Simulation summary

1. La₂PdCuGe₂ (P-6m2): GGA-PBEsol average volume per atom 21.9 A^3/atom
2. WRhCoCu (F-43m): PBEsol+SOC (remark: doubtful) magnetization M 0.12 μB/atom
3. double perovskite Ba₂CdWO₆: RS-DDH theoretical bandgap 4.90 eV
4. ordered Ga₀.₅Al₀.₅P (P3m1), biaxially strained by -2% in the (0001) plane: GGA-PBEsol (remark: without LO-TO splitting) highest optical phonon frequency at Γ 453 cm^-1